Calculated properties

Sn₄SeTe₇ [Pm] (lattice parameters set to W₄SeTe₇ values) was studied in r2SCAN+rVV10, where its DOS within ~0.4 eV of EF equals 0.382 states/eV per atom. Within LDA, InAlSn₂O₆ [R3] (+0.5% (0001) biaxial strain) is found to have a hole effective mass mh* harmonically averaged over directions of 2.204 m_0. Within TASK, elpasolite Rb₂KCrF₆ is found to have a calculated band-gap energy of 3.4 eV. Within PBEsol, RuCuAl₂ [P4/mmm] is found to have a unit-cell edge length a of 3.040 angstrom, a cell parameter along the c axis of 5.657 angstrom, a density of 6.943 g/cm^3 and a mean nearest-neighbor separation of 2.562 angstrom.